Computed values

* MoCu3S4 in Imm2: HSE06 hybrid DFT highest spin magnetic moment among all atomic sites 0.673 Bohr magnetons
* Mg2BeZn2Te5 in I-4m2, -2.4% uniaxial strain along [110]: optB86b-vdW volume 29.1 A^3/atom
* rhombohedral ordered PbS0.6Se0.2Te0.2 in R3m: r2SCAN meta-GGA unit-cell parameter a 4.333 Å, lattice parameter c 53.01 Å, mass density 7.738 g/cc, mean NN distance 3.040 Å
* BaNiO3 in P63mc, +2.25% biaxial strain in the (0001) plane: PBEsol+DMFT computed band gap Eg 1.95 eV